Calculated properties

TaMn4Ru in No. 216, under biaxial strain of +2% in the (111) plane
functional: DFT-HSE06
remark: without LO-TO splitting
highest optical phonon frequency at Γ: 382 cm⁻¹